| Crystal | Space group | Case | Theory | Average DOS within approximately ±0.4 eV of the Fermi level [states/eV per atom] |
|---|---|---|---|---|
| Sc3PtZn3Si2 | P31m | neutral Sc vacancy, 27-atom cell | DFT-PBEsol | 0.450 |
| ZrRuAl | #157 | - | BEEF-vdW | 0.696 |